* monoclinic CaYScTe2Se2 in P2/m: HSE06 (remark: doubtful: it includes the strain energy of another functional's geometry) excess enthalpy over a mechanical mixture of P2/m CaY2Te2Se2 and P2/m CaSc2Te2Se2 13.66 meV/atom